First-principles data

[G0W0 with the Bethe-Salpeter equation (from r2SCAN)] K2SnGeF6 in Pm: computed optical band gap (G0W0-BSE) = 5.32 eV, lowest direct exciton energy (G0W0+BSE) = 5.40 eV, computed exciton binding energy included in the optical gap = 1.43 eV
[G0W0 with the Bethe-Salpeter equation (from r2SCAN)] BaMgPH in P4/nmm: computed optical band gap (G0W0-BSE) = 2.51 eV, lowest direct exciton energy (G0W0+BSE) = 2.55 eV, computed exciton binding energy included in the optical gap = 0.21 eV
[G0W0 with the Bethe-Salpeter equation (from r2SCAN)] ScHBr2 in P6_3/mmc (remark: estimated for the indirect exciton, with the direct one at 4.03 eV): computed optical band gap (G0W0-BSE) = 3.85 eV
[G0W0 with the Bethe-Salpeter equation (from r2SCAN)] Cs2CaSnBr6 in Fm-3m: computed optical band gap (G0W0-BSE) = 4.65 eV, lowest direct exciton energy (G0W0+BSE) = 4.65 eV, computed exciton binding energy included in the optical gap = 0.49 eV
[G0W0 with the Bethe-Salpeter equation (from r2SCAN)] NaH2BS3O12 in C2: computed optical band gap (G0W0-BSE) = 8.64 eV, lowest direct exciton energy (G0W0+BSE) = 8.64 eV, computed exciton binding energy included in the optical gap = 1.82 eV
[G0W0 with the Wannier-Mott model (from r2SCAN)] Ga2SeS in P6_3mc (remark: with the Wannier-Mott model standing in for that equation): computed optical band gap (G0W0-BSE) = 2.50 eV
[G0W0 with the Bethe-Salpeter equation (from r2SCAN)] Na3RhH4 in I4/mmm: computed optical band gap (G0W0-BSE) = 1.65 eV, lowest direct exciton energy (G0W0+BSE) = 1.67 eV, computed exciton binding energy included in the optical gap = 0.23 eV
[G0W0 with the Bethe-Salpeter equation (from r2SCAN)] BeSiO3 in Aem2 (remark: estimated for the indirect exciton, with the direct one at 8.55 eV): computed optical band gap (G0W0-BSE) = 8.35 eV